Calculated properties

| Crystal | Space group | System | Method | Remark | E_form [eV] |
|---|---|---|---|---|---|
| SbP | P-1 | neutral O_{i}, 36-atom simulation cell, Sb-rich chemical potentials | HSE06+D3(BJ) | doubtful: it includes the strain energy of another functional's geometry | -1.63 |
| In4TeSe2S | Pm | neutral O_{i}, 32-site supercell, all Δμ = 0 relative to the elemental phases | LDA | doubtful: it includes the strain energy of another functional's geometry | -2.01 |
| Ti3NbGe5Si3 | P2 | neutral Vac_{Ge} (next to 8 Ge, 2 Nb, 1 Si and 3 Ti), 36-site supercell, all Δμ = 0 relative to the elemental phases | MS-B86bl | doubtful: it includes the strain energy of another functional's geometry | 1.99 |
| Y8As4PSe3 | R-3m | neutral Se_{As} (site 2 of 2), 32-site supercell, all Δμ = 0 relative to the elemental phases | PET-OMAD-S (machine-learned potential) | - | -0.49 |